First-principles data

Hf₂ZnGa₅ intermetallic (Cmmm); PBEsol (remark: doubtful: the cell and its end members may not have kept one structure); ΔE_mix vs. I4/mmm HfGa₃ and I4/mmm HfZn₃ 22.35 meV/atom